DFT results

UNa2Cs2Se4 (C2/m) was studied in r2SCAN+rVV10, where its ΔHf equals -1.46 eV/atom.

Within r2SCAN+U+rVV10, RhMnCsCl6 (P312) is found to have a ΔHf of -1.43 eV/atom.

Within r2SCAN, Ba2Pd3Ga4Sn (P-4m2) is found to have a ΔHf of -0.64 eV/atom.

Within r2SCAN, CaY3S4 (Pmmm) is found to have a ΔHf of -2.31 eV/atom.

Ga3MnCa (I-4m2) was studied in r2SCAN, where its ΔHf equals -0.43 eV/atom.

Within r2SCAN+U+rVV10, TiInRb2Br6 (P21/c) is found to have a ΔHf of -1.53 eV/atom.

Ga2Au3Y (C2/m) was studied in r2SCAN, where its ΔHf equals -0.58 eV/atom.

FeSrF6 (P-1) was studied in r2SCAN+U, where its ΔHf equals -2.95 eV/atom.

Within r2SCAN+rVV10, C12H15FN2O4 (C2) is found to have a ΔHf of -0.38 eV/atom.

Tc2VO8 (C2/m) was studied in r2SCAN+rVV10, where its ΔHf equals -1.77 eV/atom.

Mg3Rh4Sb (R-3m) was studied in r2SCAN, where its ΔHf equals -0.64 eV/atom.

Within r2SCAN+rVV10, Rb2Se2 (P-62m) is found to have a ΔHf of -1.10 eV/atom.